First-principles data

According to r²SCAN, an Y3Se2S2(001) slab (C2/m, No. 12) (6.8 Å film) has an E_vac − E_F of 3.72 eV. According to HSE, a MgNiSi(110) slab (Pnma, No. 62) (10.1 Å film) has an E_vac − E_F of 4.27 eV. At the r²SCAN level, a ScHf4Zn5(110) slab (P4/mmm, No. 123) (4.6 Å film) shows an E_vac − E_F of 4.07 eV. At the GGA-PBEsol level, a Ca3Mg4(101) slab (I4/mmm, No. 139) (11.1 Å film) shows an E_vac − E_F of 3.26 eV. According to GGA-PBEsol, the (311) surface of Ta (Im-3m) (4.5 Å film) has an E_vac − E_F of 3.92 eV. Experimentally, Ta (Im-3m) has a work function of 4.12 eV (thermionic cathode material). According to LDA, an YRhPdZn(110) slab (F-43m, No. 216) (4.5 Å film) has an E_vac − E_F of 3.26 eV. According to LDA, a Ti2RhSi2(100) slab (P4/mbm, No. 127) (12.2 Å film) has an E_vac − E_F of 4.33 eV. At the optPBE-vdW level, the (10-10) surface of La3Pt2In3 (P-62m) (13.5 Å film) shows an E_vac − E_F of 3.16 eV. At the GGA-PBEsol level, a (001) slab of TiRh (about 8 Å thick, with Au for the outermost Rh) shows an E_vac − E_F of 4.47 eV. According to GGA-PBEsol, the (10-10) surface of NbV2 (P63/mmc) (13.1 Å film) has an E_vac − E_F of 4.15 eV. At the LDA level, a two-dimensional structure of RuS (P4/nmm, No. 129) (2 layers) shows an E_vac − E_F of 4.97 eV. At the rev-vdW-DF2 level, a two-dimensional structure of Hf3S2SeTe3 (R3, No. 146) (2 layers) shows an E_vac − E_F of 4.88 eV. At the r2SCAN+SOC level, the (10-10) surface of Hf4CN3 (P-3m1) (13.6 Å film) shows an E_vac − E_F of 3.58 eV. According to HSE, an IrRhGe4(110) slab (I4_1/amd, No. 141) (8.3 Å film) has an E_vac − E_F of 4.68 eV. At the WC level, an ordered PbS0.75Se0.25(100) slab (Pmmn, No. 59) (10.5 Å film) shows an E_vac − E_F of 4.22 eV. At the GGA-PBEsol level, a CaPtAl(010) slab (Pbcm, No. 57) (3.8 Å film) (remark: doubtful) shows an E_vac − E_F of 3.35 eV. According to GGA-PBEsol, a (0001) slab of TiCo3 (about 8 Å thick, with Mn for the outermost Ti) has an E_vac − E_F of 5.02 eV. According to r²SCAN, an YTaN2(11-20) slab (P6_3/mmc, No. 194) (6.3 Å film) has an E_vac − E_F of 3.17 eV. According to r2SCAN+D3(BJ), the (100) surface of Y3Ge2 (P4/mbm) (3.8 Å film) has an E_vac − E_F of 3.06 eV. At the r2SCAN+rVV10 level, a two-dimensional structure of TiSbSe4 (C2/m, No. 12) (3 layers) (remark: doubtful) shows an E_vac − E_F of 5.72 eV. According to HSE, a CoZnSn(010) slab (Ama2, No. 40) (8.1 Å film) has an E_vac − E_F of 4.29 eV. At the v2-sregTM level, a TiTa2Ge2(100) slab (P4/mbm, No. 127) (13.4 Å film) shows an E_vac − E_F of 4.39 eV. According to r²SCAN, a TiAg2Cu3Al4(010) slab (Cm, No. 8) (8.3 Å film) has an E_vac − E_F of 4.30 eV. According to GGA-PBEsol, a CaLaSe2(001) slab (I4_1/amd, No. 141) (17.8 Å film) (remark: doubtful) has an E_vac − E_F of 2.46 eV.